Calculated properties

U2Ni3Al in P63/mmc / HSE06 (remark: doubtful: it includes the strain energy of another functional's geometry) / heat of formation: -0.4 eV atom⁻¹
Fe3Ni5 in Cmmm, Fe-site Cu (next to 4 Fe and 8 Ni), 1 of 12 replaced / PET-OMat-S (machine-learned potential) / ΔE_sub: 0.2 eV
CsK4CuO2Se in P4/mmm, O-site N, 1 of 8 replaced / LDA (remark: doubtful: it includes the strain energy of another functional's geometry) / ΔE_sub: 4.4 eV
In4Hf3O12 in P1 / MVS (remark: doubtful) / orientationally averaged effective hole mass (harmonic average): 2.378 m₀
A15 Mo3Si, Si-site Nb, with 12.5% niobium / HSE06 / density of states within about 0.4 eV of the Fermi energy: 0.424 states/eV per atom
HgAsP(11-20) slab in P3m1, 7.0 Å thin film / PBEsol / E_vac − E_VBM: 4.7 eV
LiFeTi2O6 in R3 / HSE06 (remark: not the ground state) / unit-cell edge length a: 5.020 Å / unit-cell edge length c: 13.76 Å / calculated density: 4.223 g/cm^3 / average nearest-neighbor distance: 1.887 Å / mean Ti–neighbor distance (3 nearest neighbors): 1.858 Å
Ti4CoCu3 in P4mm, Mg substituting for Ti (site 1 of 3), 1 in 16 / vdW-DF-cx (remark: doubtful: it includes the strain energy of another functional's geometry) / ΔE_sub: 1.8 eV